DFT results

formula, case, theory, remark, "ΔE_seg (reference: same defect in bulk CoSi, negative = segregation favored) [eV]"
diffusion of the interstitial C along the coincidence interface of B20 CoSi(001) with Ti-terminated TiN(111), "matched at 6:15 surface cells, rotated by 0°, TiN strained by 1.5% and -2.4%", DFT (r2SCAN), this method missed its lab check; an idealized interface; the host has moments that may be an artifact; not relaxed in its magnetic state; r2SCAN probably overstates its magnetism; the interface was relaxed in a higher electronic state, -4.05